{"formula": "H interstitial near the amorphous Al2O3/amorphous In3GaZn2O8 interface", "case": "host a-In3GaZn2O8, depth from interface 1: 0.5 Å, bonded neighbors: 1 O at q = +1, 1 Ga and 1 Zn at q = -1", "xc": "HISS", "remark": "one site in one model; one charge is only metastable; the same calculation in HSE06 missed its lab check", "transition level above valence band of amorphous In3GaZn2O8 (+1/0) [eV]": 6.28, "transition level above valence band of amorphous In3GaZn2O8 (+1/-1) [eV]": 4.42}
{"formula": "interstitial H near the interface of amorphous HfO2 on amorphous In3GaZn2O8", "case": "3.0 Å into the amorphous In3GaZn2O8 from interface 1, bonded to 1 O at charge +1, bonded to 1 Hf + 1 Zn at charge -1", "xc": "HISS", "remark": "one site in one model; one charge is only metastable; the same calculation in HSE06 missed its lab check", "transition level above valence band of amorphous In3GaZn2O8 (+1/0) [eV]": 5.89}